Simulation summary

r²SCAN run on Ta₇Nb in I4/mmm finished: electronic density of states near the Fermi level (within about 0.4 eV) = 1.292 states/eV per atom
r²SCAN run on Cr₂InCl₆ in P-31m, (11-20) slab, 12.4 Å film finished: surface formation energy = 0.10 J m-2
HSE06 run on Ga₂S₂Te in I4₁md, O_{S}, 1 in 16 finished: calculated widest DOS gap near the Fermi level EF = 2.934 eV, calculated energy gap between occupied and unoccupied states = 2.934 eV
r²SCAN run on MgCd₅STe₅ in P3m1, neutral Cd_{Te} (site 1 of 5), 36-atom cell (remark: doubtful: the moment doesn't fit the electron count, so bands are partly filled on this k-mesh) finished: total spin moment ms of the cell = 1.333 Bohr magnetons, largest atomic spin magnetic moment = 0.156 Bohr magnetons
HISS run on LaAgOSe in P4/nmm, (100) slab, 6.1 Å film finished: CBM depth below vacuum = 2.53 eV
HSE06 run on NaSrVF₆ in P312, neutral Srᵢ, 27-atom cell (remark: doubtful: the k-mesh, or the interpolation on it, may be too coarse) finished: calculated energy gap between occupied and unoccupied states = 0.056 eV
PET-OMAD-S (machine-learned potential) run on Zr₆AlN in R-3, (11-20) slab, 4.2 Å film finished: surface formation energy = 1.76 J m-2
PBEsol run on Ba₂GeO₂Te₂ in P2₁/m, neutral Geᵢ, 28-atom cell, from the pure elements finished: ΔEf = 2.26 eV